First-principles data

amorphous Al2O3 surface with OH at an areal density of 7.2 nm⁻², surface Al atom (bonded to 3 O, and to 2 F of the adsorbate; 0.9 Å below the adsorbate-free surface's top heavy atom) beside reacted XeF2 (split into Xe (with no bond to the surface) and 2 × F (on Al)), surface coverage 0.90 nm⁻² by PBEsol ΔSCF on r2SCAN+rVV10 geometries (remark: its lab check passed, but had no case like this; one small patch, and a learned potential made the glass; the surface is metastable, as it has a lower form; other products may be lower) → Al 2p3/2 binding energy shift relative to the substrate peak 1.02 eV
NiAl(110) (clean surface), surface Al atom (bonded to 6 Ni and 4 Al, and to C of the adsorbate; level with the adsorbate-free surface's top heavy atom) beside reacted CF (split into C (on Al and Ni) and F (on Al)), surface coverage 1.08 nm⁻² by RPBE ΔSCF on r2SCAN+rVV10 geometries (remark: its lab check passed, but had no case like this; other products may be lower) → Al 2p3/2 binding energy shift relative to the substrate peak 0.15 eV
AlN (10-10) face with all top aluminum sites singly occupied by NH2 and all top nitrogen sites singly occupied by hydrogen, Al atom (in CH3AlCl; bonded to C and Cl, and to 2 N of the surface) of the adsorbed product of the step N-H* + AlMe2Cl → N-AlMeCl* + CH4, surface coverage 1.08 nm⁻² by r2SCAN ΔSCF on r2SCAN+rVV10 geometries (remark: its lab check passed, but had no case like this; the product may have lower forms) → Al 2p3/2 binding energy shift relative to the substrate peak 0.59 eV, initial-state term of ΔE_B(Al 2p3/2) relative to the substrate line 0.26 eV, final-state relaxation term in BE(Al 2p3/2) − BE(substrate Al 2p3/2) 0.33 eV
bare RuAl(110), surface Al atom (bonded to 6 Ru and 3 Al, and to N of the adsorbate; 0.1 Å above the adsorbate-free surface's top heavy atom) beside reacted Sn(NMe2)4 (split into C6H18N3Sn (on Al and Ru) and C2H6N (on Al and Ru)), coverage 1.00 per nm² by PBEsol ΔSCF on r2SCAN+rVV10 geometries (remark: its lab check passed, but had no case like this; other products may be lower) → Al 2p3/2 binding energy shift relative to the substrate peak 0.43 eV